Hf2NiRhCu2Al2 (P-4m2) by r²SCAN → electric field gradient V_zz at Hf -3.32 ×10²¹ V/m², (V_xx − V_yy)/V_zz at the Hf site 0.99, absolute value of the nuclear quadrupole coupling constant of hafnium 270 MHz, highest zero-field quadrupole resonance frequency of the Hf nuclei 51.8 MHz, electric field gradient V_zz at Rh 0.78 ×10²¹ V/m², (V_xx − V_yy)/V_zz at the Rh site 0.00
MgHgSe2 (magnesium mercury selenide) (Pna21) by r2SCAN+rVV10 → electric field gradient V_zz at Mg -0.112 ×10²¹ V/m², (V_xx − V_yy)/V_zz at the Mg site 0.98, absolute value of the nuclear quadrupole coupling constant of magnesium 0.537 MHz, highest zero-field quadrupole resonance frequency of the Mg nuclei 0.143 MHz